DFT results

Task: estimate the r²SCAN+rVV10 result for Sb3Te2S2 [C2/m].
Answer: centroid of the occupied Te 5p PDOS (EF = 0) -3.31 eV, 3p orbital population per S atom (occupied states) 4.6 and centroid of the occupied S 3p PDOS (EF = 0) -3.97 eV

Q: What does r2SCAN give for monoclinic LiNiUSe₃ [No. 11]?
A: The centroid of the occupied Se 4p PDOS (EF = 0) is -3.12 eV.